First-principles data

Calculations on an O atom (neighbours Ga at 1.87 Å (which has 4 O), Ga at 1.88 Å (4 O), In at 2.21 Å (5 O)) in a-InGaZnO4 cooled at a rate of 3 × 10¹² K/s (defect-free, quenched sample 6, 1 eV broadening, energy scale calibrated to ZnO's measured peak) with LAK with a full core hole on r²SCAN geometries (remark: not checked against measurements; a learned potential made the glass) yield an oxygen K-edge photoabsorption cross section at peak 1 of 3 of 0.91 Mb, an absolute height of the 2nd of 3 peaks in the oxygen K-edge absorption spectrum of 0.85 Mb and an O K-edge XANES peak cross-section (peak 3 of 3) of 1.05 Mb.